Computed values

Calculations on a Na interstitial in Ga2MgN4Sn [I-42m] with the study of a defect (r2SCAN, against HSE06's band edges) yield a ΔH_f of the defect at E_F = E_VBM + E_g/2 in its most favorable growth limit of 2.97 eV and a formation energy of interstitial Na at mid-gap, referenced to elemental Na of 2.37 eV.
Calculations on the (0001) C2InSbZr3 surface [R3m] with r2SCAN yield a surface energy of 0.30 J m-2.
Calculations on AsH7Li2N2 [P1] with G0W0 with spin-orbit coupling yield a theoretical VBM–CBM gap of 3.87 eV.
With r2SCAN, we obtain for AlNd2Rh2 [Immm] a bulk modulus B_0 of 100 GPa.
With r2SCAN, we obtain for the (001) AlTcTi2 surface [Pmma] (slab: large) a chlorine adsorption energy calculated with the r²SCAN functional of -2.06 eV, a r2SCAN E_ad(OH) of -1.90 eV and a ΔE(Cl*) − ΔE(OH*) computed with r2SCAN of -0.15 eV.
With r2SCAN+U, we obtain for the (010) BaCuO2 surface [Cmcm] a surface energy of 0.53 J m-2.
Calculations on a neutral N vacancy in Mg3Hf4N8 [R-3m] with r2SCAN yield a M_tot(with vacancy) − M_tot(pristine) of 1.21 Bohr magnetons.
With r2SCAN+U, we obtain for Cu3LaO12Ti4 [Im-3] a mean atomic volume of 10.4 Å^3/atom.
With r2SCAN, we obtain for CuNa2PtSn2 [P3m1] a mean atomic volume of 20.0 Å^3/atom.
With r2SCAN, we obtain for ordered AgGa1.5Al0.5O4H [Pm] a heat of formation of -1.75 eV/atom.
With r2SCAN, we obtain for the (211) Ta surface [Im-3m] a surface energy of 2.94 J m-2. Experiment gives Ta (bcc, Im-3m) a mean surface energy of 2.8 J/m².
Calculations on BCo2Ir [Pnma] with r2SCAN yield a net magnetization of 0.89 μ_B/atom.
With r2SCAN+rVV10, we obtain for the (0001) Pt3Rh4Se13 surface [P-3] a surface energy of 0.40 J m-2.
With r2SCAN, we obtain for ordered Hg0.5Cd0.25Zn0.25S [I-42m] a donor level depth E_C − E_D (hydrogenic model) of 6.0 meV, an a_B* of a hydrogen-like donor of 78.4 Å and a static dielectric constant for point-charge screening of 15.2.
With HSE06, we obtain for PoS6Se5W6 [C2/m] a theoretical VBM–CBM gap of 0.79 eV.
Calculations on Ba5Sr2Cu2Bi [Cmc21] with r2SCAN+rVV10 yield a heat of formation of -0.25 eV/atom.
Calculations on B4FN3O [Pnma] with r2SCAN+rVV10 yield a net magnetization of 0.00 μ_B/atom.
With rev-vdW-DF2, we obtain for chalcostibite CuS2Sb a theoretical VBM–CBM gap of 0.74 eV. As measured, CuS2Sb (Pnma) has a band gap of 1.5 eV.
Calculations on CoSe6Ta3 [P6_322] with r2SCAN yield a mean atomic volume of 19.9 Å^3/atom.
Calculations on the (0001) ordered Ge0.125Si0.875 surface [R-3m] with r2SCAN yield a work function of 4.64 eV.
Calculations on alpha-O4SnW with HSE06 yield a theoretical VBM–CBM gap of 2.11 eV. When it is measured, the band gap is 1.7 eV (α, orthorhombic).
With r2SCAN, we obtain for N3ScY2 [P-3m1] a volumetric mass density of 5.41 g cm⁻³, a ΔE vs. competing phases of 51 meV atom⁻¹ and a cohesive energy of 6.42 eV/atom.
With r2SCAN, we obtain for the (115) AgAu3InPd5 surface [P4/nmm] a work function of 4.96 eV.
With r2SCAN, averaged at 300 K, over all directions, we obtain for ordered Mg0.5Zn0.5O [Pna2_1] an average hole effective mass of 3.86 m0.